Compound, System, Theory, Remark, Result
Ge–O bond cleavage in GeH2(SiH3)-OH (a cluster model of SiGe) by HF2⁻ in aqueous solution, "associative pathway, 3 additional explicit waters, etchant concentration 1 mol/L", ωB97M-V/SMD//B3LYP-D4, this method missed its lab check, "Gibbs energy barrier at 25 °C (largest rise from the reactants or any minimum reached first) 50.3 kJ/mol; log10 of the Eyring rate per bond in s⁻¹ (25 °C, 1 mol/L of etchant) 4.0; log10 of the second-order Eyring rate constant per bond in L mol⁻¹ s⁻¹ (25 °C, dilute limit) 4.0"
"interstitial H near the SiO2/Si0.75Ge0.25(001) interface, with Si0.75Ge0.25 strained to match Si", "site 6.8 Å into the Si0.75Ge0.25 layer from interface 2, +1 charge state bonded to 1 Ge + 1 Si, -1 charge state bonded to 1 Si", TASK, one site in one model; its depth differs with its charge; the same calculation in HSE06 missed its lab check, effective correlation energy U (charge 0) -0.21 eV
amorphous HfO2 with 6.7 OH per nm², "Cl atom (bonded to Mo; accepting an H bond from O) of intact adsorbed MoO2Cl2, coverage 0.84 per nm²", r²SCAN ΔSCF on r²SCAN+rVV10 geometries, "not checked against measurements; one small patch, and a learned potential made the glass", core-level Cl 2p3/2 binding-energy shift (relative to Cl bonded to Mo in gaseous MoO2Cl2) -3.40 eV; initial-state part of the Cl 2p3/2 shift (relative to Cl bonded to Mo in gaseous MoO2Cl2) -2.18 eV; final-state (screening) part of the Cl 2p3/2 shift (relative to Cl bonded to Mo in gaseous MoO2Cl2) -1.22 eV
H at an interstitial site in amorphous In-Ga oxide (In:Ga = 1:5 at. ratio), "in charge state +1, bonded as H–O(Ga)(In)2 with O–Ga 2.00 Å and O–In 2.22, 2.32 Å, next O 1.78 Å from H", r²SCAN, a learned potential made the glass; this method's wavenumbers just missed their lab check, harmonic O-H stretch wavenumber 3214 cm-1; O-H bond length 0.991 Å; Bader charge of H 0.62 e
dissociation of adsorbed CH3C(CH2)N into adsorbed CH2C(CH2)N and H on the Ni/Si-terminated NiSi(111) surface, -, RPBE//rev-vdW-DF2, not checked against measurements; the surface itself rearranges, reaction energy (each species adsorbed separately) -0.22 eV
Ru(0001) with a quarter monolayer of atomic oxygen adsorbed at hcp hollows in a (2×2) arrangement, surface Ru atom (bonded to O and 9 Ru; 1.1 Å below the surface's top heavy atom; one of 12 alike), PBEsol ΔSCF on r²SCAN+rVV10 geometries, -, "core-level Ru 3d5/2 binding energy (from the Fermi level, calibrated to one measured line) 280.07 eV; core-level Ru 3d5/2 binding-energy shift (relative to the substrate's own line) 0.08 eV"
benzaldehyde adsorbed on β-Si3N4(0001) with 6.0 F and 6.0 NH per nm², "intact molecule, surface coverage 0.67 nm^-2", r²SCAN+rVV10, -, net Bader charge on the adsorbate 0.04 e; vacuum level shift on adsorption -0.80 eV
H loss from cyclic CH2CH2CH2CHCH* to cyclic CH2CH2CHCHCH* and adsorbed H on Si-terminated Mo3Si(110), -, RPBE//rev-vdW-DF2, not checked against measurements, reaction energy (each species adsorbed separately) 0.35 eV